{"compound": "Janus SnSSe", "space_group": "P3m1", "system": "-0.75% biaxial strain in the (0001) plane", "method": "PBE+D3(BJ)", "remark": "doubtful", "hole effective mass m_h* harmonically averaged over directions [m₀]": 0.599}